First-principles data

When the recoil ejection of Ge from the surface of bare Si0.5Ge0.5(100), with buckled dimers (p(2×2)) (kick along the outward normal to the Ge atom, which has 3 Ge-Si bonds to the surface and lies 0.05 Å below the highest atom, 1.22 nm² cell at 0 K) is calculated with DFT (r2SCAN), the mean length of its Ge-Si bonds to the surface (before the kick) is 2.47 Å.